| crystal | space group | method | result |
|---|---|---|---|
| NiHf2Ge2 | C2/m | r2SCAN | elastic shear modulus 82.0 GPa; modulus of elasticity 210 GPa; lateral contraction ratio ν 0.28; mass per unit volume 11.4 g/cc; bulk modulus (K) 161 GPa; A^U 0.45 |
| PdCoO4 | Imm2 | r2SCAN+U | magnetisation μ_0M 0.59 T; spin polarization at E_F -88 % |
| Au5Ag2 | C2/c | r2SCAN | plasma energy ħω_p 7.46 eV; RMS Fermi velocity 11.9 ×10⁵ m/s; product of resistivity and mean free path 10.8 ×10⁻¹⁶ Ω m²; lowest Drude plasma frequency 7.13 eV; ħω_p (max) 7.67 eV; ρλ along the most favorable axis 10.3 ×10⁻¹⁶ Ω m² |
| WCsF7 | Pa-3 | r2SCAN | heat of formation -3.02 eV per atom |
| V2O5H2 | C2/m | r2SCAN+U+rVV10 | in-plane effective electron mass m*_e,∥ 2.8 m0; density of states effective mass for electrons 5.8 m0; effective density of states in the conduction band at 300 K 3.5e+20 per cm³; CB1–CB2 separation within the CBM spin channel 0.35 eV; E_CBM(opposite spin) − E_CBM 0.84 eV; effective mass of holes 3.6 m0 |
| ZrHfSi | Ima2 | r2SCAN | maximum ρλ over the transport axes 29.9 ×10⁻¹⁶ Ω m² |
| BaMn2P2O8 | R-3 | r2SCAN+U | m* of holes parallel to the (001) plane 5.7 m0 |
| VMgCsO4 | P2_1/m | r2SCAN shifted to the HSE06 gap | long-wavelength refractive index 1.68; electronic part of the relative permittivity (ε_el) 2.83; n(589 nm) 1.71; long-wavelength birefringence 0.100; birefringence at a wavelength of 589 nm 0.107; Abbe number (ν_d) 32 |
| SnAuP2 | C2/m | r2SCAN | minimum P–P interatomic distance 2.22 angstrom; minimum gold–phosphorus bond distance d_min 2.43 angstrom; minimum tin–phosphorus bond distance d_min 2.84 angstrom |
| InY3Te | P2_1/m | r2SCAN+rVV10 | Te 5s PDOS per atom integrated over occupied states 1.6; occupied Te 5s band center relative to the Fermi level -12.59 eV; Te 5p PDOS per atom integrated over occupied states 4.5; occupied Te 5p band center relative to the Fermi level -4.33 eV |
| CsSb2 | C2/m | r2SCAN+rVV10 shifted to the HSE06 gap | refractive index at 589 nm in a direction 18° from the a axis 3.05; refractive index n for 589 nm light polarised at 33° to the c axis 4.10; refractive index n along [010] at λ = 589 nm 4.34 |
| CsKPbCl6 | P312 | r2SCAN+rVV10 | heat of formation -1.55 eV per atom |
| InTl2CsCl6 | R-3 | r2SCAN+rVV10 | minimum indium–chlorine bond distance d_min 2.52 angstrom; minimum thallium–chlorine bond distance d_min 3.17 angstrom; minimum cesium–chlorine bond distance d_min 3.35 angstrom |
| ordered FeSb1.5As0.5 | Pm | HSE06 | calculated band gap 0.00 eV |
| CuK2P | Cmcm | r2SCAN+rVV10 | average volume per atom 25.4 Å3/atom |
| CoRuS4 | P21/c | r2SCAN | DOS at E_F 0.18 per eV per atom |
| SnCrCuS4 | Imma | r2SCAN | heat of formation -0.72 eV per atom |
| B2 YIn | Pm-3m | r2SCAN | 11 component of the elastic stiffness tensor in Voigt notation 70.6 GPa; 12 component of the elastic stiffness tensor in Voigt notation 56.8 GPa; 44 component of the elastic stiffness tensor in Voigt notation 49.1 GPa |
| SnCrIn2Br6 | P-1 | r2SCAN+U+rVV10 | electric field gradient V_zz at Sn -9.81 ×10²¹ V/m²; EFG asymmetry parameter η at the Sn site 0.81 |
| AuFeHf2 | P4/mmm | r2SCAN | maximum local spin magnetic moment μ_spin within a sphere 1.88 μ_B |
| SrCaFeO4 | I4mm | r2SCAN+U | compression modulus 134 GPa |
| GaPbAg2F8 | P2/m | r2SCAN | maximum local spin magnetic moment μ_spin within a sphere 0.32 μ_B |
| Ca2ZnMoO6 | R3 | r2SCAN | formation energy relative to the convex hull 56 meV atom⁻¹; cohesive energy (E_coh) 5.40 eV per atom; mass per unit volume 4.74 g/cc |
| Ag3Pt2La2 | C2/m | r2SCAN | minimum Pt–Pt interatomic distance 2.76 angstrom; minimum Ag–Ag interatomic distance 2.81 angstrom; minimum platinum–silver bond distance d_min 2.83 angstrom; minimum lanthanum–platinum bond distance d_min 2.89 angstrom |
| SnSe3 | P2_1/m | r2SCAN+rVV10 | electric field gradient V_zz at Sn -2.89 ×10²¹ V/m²; EFG asymmetry parameter η at the Sn site 0.89 |
| Sr2Pd4GaSn3 | P-4m2 | r2SCAN | σ_abs/V for a small spherical nanoparticle in water at λ = 400–700 nm 39 μm²/μm³; σ_abs/V for a small spherical nanoparticle in water at λ = 700–1350 nm 4.3 μm²/μm³ |
| Ti2NbP | Pnma | r2SCAN | calculated band gap 0.00 eV |
| RuCoBa2O6 | Cm | HSE06 | calculated band gap 1.63 eV |
| ZrKRbBr6 | P-31c | r2SCAN+rVV10 | electric field gradient V_zz at Br 14.5 ×10²¹ V/m²; EFG asymmetry parameter η at the Br site 0.17; abs(C_Q) for Br 108 MHz; highest Br NQR frequency 54.3 MHz |
| CdCu5Br12 | C2/m | r2SCAN+U+rVV10 | minimum copper–bromine bond distance d_min 2.43 angstrom; minimum cadmium–bromine bond distance d_min 2.66 angstrom |
| KGaP2S7 | C2 | HSE06 | calculated smallest direct gap 3.12 eV; calculated E_gap with SO coupling 3.10 eV |
| Pu2CuLiO8 | Cmmm | r2SCAN+U | minimum plutonium–oxygen bond distance d_min 1.84 angstrom; minimum copper–oxygen bond distance d_min 1.87 angstrom; minimum lithium–oxygen bond distance d_min 1.94 angstrom |